With BEEF-vdW on rev-vdW-DF2 geometries, we obtain for an ordered monolayer of the phosphonic acid C18H39O3P (R-PO(OH)2 → RPO3* + H2, R = octadecyl) on bare Mo(110) substrate (4.77 × 10¹⁴ molecules/cm², 1 per cell) (remark: not checked against measurements) a reaction energy per molecule (from the uncoated surface and the gas, negative if favourable) of -3.89 eV and a work function of the uncoated surface of 4.79 eV.
With rev-vdW-DF2, we obtain for an ordered monolayer of the silanetriol C2H8O3Si (O-H* + R-Si(OH)3 → O-Si(OH)2R* + H2O, R = ethyl) on α-Al2O3(0001) (hydroxylated, 15.3 μ-OH/nm²) (3.41 × 10¹⁴ molecules/cm², 2 per cell) (remark: not checked against measurements; the silanes aren't cross-linked) a reaction energy per molecule (from the uncoated surface and the gas, negative if favourable) of -0.68 eV and a reaction energy per area (from the uncoated surface and the gas, negative if favourable) of -2.3 eV/nm².